Calculated properties

Within rVV10, substitutional In on the Ge site in rhombohedral As2GeTe4 (R-3m) (1 in 4) is found to have a ΔE_sub of -0.27 eV.
Within DFT (PBEsol), a (001) slab of β-OsP4 (P-1) (4.7 Å film) is found to have an electron work function of 4.99 eV.
monoclinic B4MnW (P2_1/m) was studied in r2SCAN meta-GGA, where its net magnetization equals 0.44 μ_B/atom.
A neutral Ta-on-W antisite (site 3 of 3) in TaW3Mo2N6 (Cm) (36-atom cell) was studied in r2SCAN meta-GGA, where its average nearest-neighbor outward relaxation at the defect site equals 0.007 Å and its largest displacement of a host atom equals 0.021 Å.
Within r2SCAN meta-GGA, substitutional Ir on the Co site (13-fold site) in tetragonal Co3ScTi2 (P4/mmm) (1 in 12) is found to have a unit-cell edge length a of 3.037 Å, a c-axis lattice parameter of 9.249 Å, a mean dopant-site bond length (CN = 13) of 2.813 Å and a change in average atomic volume of 1.146 %.
Within DFT (PBEsol), a film with its surfaces parallel to the (10-10) planes of AuSbYb (about 8 Å thick, with Cu for the outermost Au) (remark: doubtful: the average over energy may be far from the value at the Fermi level itself, and can even change the other way) is found to have an electronic DOS in a window of about ±0.2 eV centered on the Fermi energy of 2.673 states/eV per atom.
trigonal NbV5 (P-3m1) was studied in AM05, where its electronic DOS in a window of about ±0.2 eV centered on the Fermi energy equals 1.610 states/eV per atom.
Substitutional Mg on the Al site in B20 AlPt (25% Mg) was studied in r2SCAN+SOC, where its electronic DOS in a window of about ±0.4 eV centered on the Fermi energy equals 0.350 states/eV per atom.
Within HSE12s, Zn substituting for Nb in D022 NbPd3 (I4/mmm) (1 in 9) is found to have an electronic DOS in a window of about ±0.4 eV centered on the Fermi energy of 0.355 states/eV per atom.
Within DFT-LDA, a neutral Ge antisite on the Te site (site 8 of 8) in triclinic Bi3Ge2SbTe8 (P1) (28-atom cell, from the pure elements) is found to have an energy of formation of 1.76 eV.
A neutral Al-on-Rh antisite in Hf2RhAl3 (R-3m) (24-atom cell, from the pure elements) was studied in optB86b-vdW (remark: doubtful: it includes the strain energy of another functional's geometry), where its energy of formation equals 1.33 eV.
Within DFT (PBEsol), Ce5Fe2B6 (R-3m) is found to have an electronic DOS in a window of about ±0.4 eV centered on the Fermi energy of 1.093 states/eV per atom.
Within HSEsol, substitutional vanadium on the Ta site (8-fold site) in hexagonal Al3Ta4 (P6/mmm) (1 in 16) is found to have an electronic DOS in a window of about ±0.4 eV centered on the Fermi energy of 0.586 states/eV per atom.
Within HSE06 hybrid DFT, substitutional Ta on the Zn site in chalcopyrite As2SnZn (I-42d) (1 in 8) (remark: doubtful) is found to have a net spin magnetisation per cell of 1 μ_B and a largest on-site spin moment of 0.593 μ_B.
Within rMS-RPBEl, substitutional Ga on the N site in cubic BC4CuN4 (P-43m) (1 in 16) is found to have a net spin magnetisation per cell of 2 μ_B and a largest on-site spin moment of 0.788 μ_B.
Within HSE06 hybrid DFT, substitutional Ni on the Ge site in rutile GeO2 (1 in 16) is found to have a calculated E_LUMO − E_HOMO of 2.357 eV.